| Formula | Symmetry | Functional | 3d orbital population per V atom (occupied states) | Vanadium 3d band centre (filled states only, Fermi level at zero) [eV] | 6s orbital population per Bi atom (occupied states) | Bismuth 6s band centre (filled states only, Fermi level at zero) [eV] | 6p orbital population per Bi atom (occupied states) | Bismuth 6p band centre (filled states only, Fermi level at zero) [eV] |
|---|---|---|---|---|---|---|---|---|
| VBi | Pmma | r2SCAN+rVV10 | 3.9 | -1.70 | 1.9 | -10.97 | 3.3 | -2.92 |